Calculated properties

We ran transition-state theory on rev-vdW-DF2//r2SCAN+rVV10 (no better than guessing on published processes) on the initial uptake of HfCl4 after the inhibitor bis(dimethylamino)dimethylsilane (100 Pa; a layer with a one-molecule gap in each cell wherever it stays) on pair of bare Pt(111) and, as its reference, amorphous SiO2 with 4.1 OH/nm² (precursor gas at 10 Pa) (remark: this method missed its lab check on sticking probabilities; first steps on ideal surfaces, not a film's selectivity; one patch of a glass that a learned potential made; the slab has a lower form; this approach missed its lab check on selectivity; uptake on Pt(111) may be too high; uptake on SiO2 may be too high) and found that its log10 of the relative uptake rate on Pt(111) versus SiO2 at 150 °C is 2.3 and its log10 of the relative uptake rate on Pt(111) versus SiO2 at 250 °C is 2.8.